Calculated properties

A (100) slab of Ru2CoAl3 (P4/nmm) (d_slab = 10.4 Å) was studied in r²SCAN, where its N(E) within ~0.2 eV of E_F equals 0.711 states/eV per atom. A nanosheet of VSn2Se6 (R-3) (2-layer-thick film) was studied in HSE12s (remark: not the ground state; doubtful), where its N(E) within ~0.2 eV of E_F equals 0.216 states/eV per atom.